{"formula": "VFePd4", "sg": "Cmmm", "xc": "MGGAC", "total magnetic moment per atom [μB per atom]": 0.26}
{"formula": "GaLiSe4Sn", "sg": "Aem2, no. 39", "xc": "DFT-PBEsol", "relative energy vs. I-4 ordering [meV per atom]": 42.25}
{"formula": "Al2NbNi4Sc", "sg": "P-6m2, no. 187", "xc": "DFT-HSE06", "mean density of states in a window of roughly ±0.2 eV centred on EF [states/eV per atom]": 0.600, "Voigt–Reuss–Hill shear modulus [GPa]": 53.53, "E_Hill [GPa]": 143.9, "elastic stiffness constant C11 [GPa]": 247.3, "elastic stiffness constant C12 [GPa]": 120.9, "elastic stiffness constant C13 [GPa]": 105.5}
{"formula": "Fe2Se4Sr", "sg": "I4/m, no. 87", "case": "(001)-plane biaxial strain: +2.4%", "xc": "DFT-HSE06", "mean density of states in a window of roughly ±0.2 eV centred on EF [states/eV per atom]": 0.238, "DOS spin polarization near EF [%]": 100, "largest local magnetic moment (spin contribution) [Bohr magnetons]": 2.874}
{"formula": "Mg4ZnSeTe4", "sg": "Cm", "case": "+0.75% biaxial strain in the (001) plane", "xc": "SevenNet-l3i5+D3(BJ) (machine-learned potential)", "E(ε) − E(0) [meV per atom]": 0.544, "⟨σ∥⟩ (tension positive) [GPa]": 0.378}
{"formula": "Al4Hf5", "sg": "P63/mcm, no. 193", "xc": "MACE-MPA-0 (machine-learned potential)", "bulk modulus [GPa]": 114}
{"formula": "hexagonal La2O3", "sg": "P-3m1", "case": "+5.4% shear strain between [11-20] and [1-100]", "xc": "HSE06+BSE", "remark": "doubtful", "EB of the lowest-lying direct exciton [eV]": 0.486, "589 nm refractive index with excitonic contributions included": 2.201, "expt.": "unstrained La2O3 (P-3m1): refractive index = 2"}
{"formula": "Se2Te2TiZr", "sg": "P-3m1, no. 164", "xc": "DFT-HSE06", "remark": "doubtful: it includes the strain energy of another functional's geometry", "enthalpy of formation [eV atom⁻¹]": -1.17}
{"formula": "famatinite Cu3S4Sb", "sg": "I-42m, no. 121", "case": "+1.6% uniaxial deformation along [110]", "xc": "DFT-PBEsol", "mean density of states in a window of roughly ±0.2 eV centred on EF [states/eV per atom]": 0.263, "E(ε) − E(0) [meV per atom]": 1.094, "uniaxial stress (tension positive) [GPa]": 1.179}
{"formula": "B2Fe5Si", "sg": "I4/mcm, no. 140", "case": "+1.6% uniaxial deformation along [100]", "xc": "DFT-r2SCAN", "mean density of states in a window of roughly ±0.4 eV centred on EF [states/eV per atom]": 0.541, "DOS spin polarization near EF [%]": -42.15, "largest local magnetic moment (spin contribution) [Bohr magnetons]": 2.596, "E(ε) − E(0) [meV per atom]": 2.067, "uniaxial stress (tension positive) [GPa]": 4.080}
{"formula": "MgPd5Sn", "sg": "P4/mmm", "xc": "DFT-PBEsol", "enthalpy of formation [eV atom⁻¹]": -0.45}
{"formula": "Hf5SSe4Te5", "sg": "P3m1, no. 156", "xc": "DFT (LDA)", "remark": "doubtful: it includes the strain energy of another functional's geometry", "enthalpy of formation [eV atom⁻¹]": -1.11}